r²SCAN+rVV10 predicts that a 6-atom Re cluster on Cu(100) (lowest heaped or upright form) has a shortest Re-Re distance in the cluster of 2.33 Å, a shortest interatomic distance to Cu in the surface of 2.54 Å, a Bader net charge on the supported cluster (positive = electron-deficient) of 0.37 e, a net Hirshfeld spin moment of the cluster of 2.6 Bohr magnetons and a cluster adhesion energy referenced to the unrelaxed gas-phase cluster in its supported shape (positive means bound) of 12.63 eV. transition-state theory with Eckart tunneling on PBE0-D3(BJ)//ωB97X-D3(BJ) predicts that the gas-phase reaction Mo(MeCp)(CO)(NO) + SiH3NHSiH3 → MoH(N(SiH3)2)(MeCp)(CO)(NO) (second reactant: a molecular model of an imide bridge; surface modeled: silicon nitride) (remark: not checked against measurements; overstated, as the saddle lies below the reactants; the pair may be trapped as a complex) has a base-10 logarithm of the limiting high-pressure rate constant k∞ in cm³ molecule⁻¹ s⁻¹ at 100 °C of -11.6, a base-10 logarithm of the limiting high-pressure rate constant k∞ in cm³ molecule⁻¹ s⁻¹ at 200 °C of -12.5, a base-10 logarithm of the limiting high-pressure rate constant k∞ in cm³ molecule⁻¹ s⁻¹ at 300 °C of -13.1 and a base-10 logarithm of the limiting high-pressure rate constant k∞ in cm³ molecule⁻¹ s⁻¹ at 400 °C of -13.5. HISS + one-dimensional multiphonon theory with HSE06 coupling predicts that the Nᵢ defect in ordered Hf₀.₅Zr₀.₅O₂ (space group Pc) (total magnetization (μB): 0 for q = +3, 1 for q = +2, metastable minimum for q = +2) (remark: the carrier changes its orbital on the way; one vibration describes it poorly; from an extrapolated curve; near or past the s-wave limit, so it only shows fast capture; such values missed their lab check badly, and real capture can be far faster) has a direct NMP electron capture cross section, 300 K, charge state +3 of 2.1e-13 cm². DFT (r2SCAN) gives an O atom (bonded to 2 Ga and 2 Zn; to 1 Ga and 2 Zn without the defect; 2.39 Å from the defect) at an O vacancy holding two H (charge 0; as two H on metals; the missing O was bonded to 1 Ga and 3 Zn; nearest metals Zn at 1.7 Å, Zn at 2.0 Å, Ga at 2.3 Å, Zn at 2.9 Å and Ga at 3.2 Å) in amorphous In-Ga-Zn oxide (In:Ga:Zn = 1:3:2) (remark: such values missed their lab check; a learned potential made the glass) a ¹⁷O NMR quadrupolar coupling parameter C_Q of -1.40 MHz and an EFG asymmetry parameter η of 0.33.